* BaTiO3 perovskite, (001) film at 0% biaxial strain, space group R3m, pseudocubic axes a ≤ b, single domain at 0 K and fixed strain: PBEsol (remark: the same calculation in r2SCAN+rVV10 missed its lab check; the cell is polar, so this may be a frozen ferroelectric's response) minimum eigenvalue of the total (electronic + ionic) dielectric tensor 34.3, intermediate principal component of the diagonalized static dielectric tensor 66.4, static relative permittivity εr (maximum principal value) 68.9